At the r2SCAN+rVV10 level, RbRe3Br10 (C2/m) shows an electrons per atom (filled shells, Rb 4p) of 6.0, a band centre from the valence band top (filled shells, Rb 4p) of -9.78 eV, an electrons per atom (filled shells, Re 5d) of 5.4, a band centre from the valence band top (filled shells, Re 5d) of -3.26 eV, an electrons per atom (filled shells, Br 4p) of 5.3 and a band centre from the valence band top (filled shells, Br 4p) of -2.64 eV.
According to r²SCAN, CeRhIrGe2 (P4/nmm) has an electrons per atom (filled shells, Ir 5d) of 8.0, a band centre from the Fermi level (filled shells, Ir 5d) of -3.03 eV, an electrons per atom (filled shells, Ge 4s) of 1.3, a band centre from the Fermi level (filled shells, Ge 4s) of -9.29 eV, an electrons per atom (filled shells, Ge 4p) of 2.7 and a band centre from the Fermi level (filled shells, Ge 4p) of -3.69 eV.
According to r²SCAN, Ti2RhIn (P4/mmm) has an electrons per atom (filled shells, In 5p) of 2.5 and a band centre from the Fermi level (filled shells, In 5p) of -3.21 eV.
At the r2SCAN+rVV10 level, C10H11ClO3 (Cc) shows an electrons per atom (filled shells, Cl 3p) of 5.1 and a band centre from the valence band top (filled shells, Cl 3p) of -3.32 eV.